Calculated properties

We ran HSE06 on ordered Bi2S0.5Se0.5Te2 in R3m ([11-20] axis strained uniaxially by +2%) and found that its theoretical direct band gap is 0.442 eV.